α-cristobalite SiO2(101) slab with 4.9 single Si–OH groups per square nanometer of surface, reaction Y-O-H* + Sn(NMe2)4 → Y-O-Sn(NMe2)3* + HNMe2 (next cycle's ligand exchange; following O-H* + YCp3 → O-Y(C5H5)2* + CpH and then O-Y(C5H5)2* + H2O → O-Y(C5H5)(OH)* + CpH and then O-Y(C5H5)(OH)* + H2O → O-Y(OH)2* + CpH; the grafted Y is bonded to three O and one OH of the surface), calculated in a cell of 1.63 square nanometers by r2SCAN+rVV10 (remark: a surface group had already gained or lost an atom, unlike in the equation; the starting fragment isn't quite the equation's) → length of the new Sn-O bond in the product 2.02 Å